We ran r2SCAN, quasi-harmonic to first order on cubic intermetallic Cu₄AgSn (F4̄3m, cubic) and found that its αV/3 at 300 K (r2SCAN) is 19.7 ppm/K, its Grüneisen γ (300 K, r²SCAN) is 2.52 and its αV BT (300 K, r²SCAN) is 7.13 MPa/K.
We ran r2SCAN+U on the (100) face of triclinic BaCuO₂(O₂) (P1̄, triclinic) and found that its E_surf is 0.40 J/m².